Calculated properties

- cubic Ca$_{3}$BiN (110)/cubic Si (110) heterointerface: r²SCAN+rVV10 with HSE06 band edges valence offset (film less substrate) 0.560 eV, conduction offset (film less substrate) 0.153 eV
- trigonal SnS$_{2}$ (0001)/rhombohedral Sb$_{2}$Te$_{3}$ (0001) heterointerface: r²SCAN+rVV10 with HSE06 band edges valence offset (film less substrate) -2.08 eV, conduction offset (film less substrate) -0.00623 eV
- hexagonal CdS (10$\bar{1}$0)/cubic CsHgF$_{3}$ (100) heterointerface: r²SCAN+rVV10 with HSE06 band edges valence offset (film less substrate) 0.978 eV, conduction offset (film less substrate) 0.838 eV
- rhombohedral IrF$_{3}$ (01$\bar{1}$2)/orthorhombic SrCO$_{3}$ (101) heterointerface, coincidence cell 2: r²SCAN+rVV10 with HSE06 band edges valence offset (film less substrate) 1.65 eV, conduction offset (film less substrate) -1.52 eV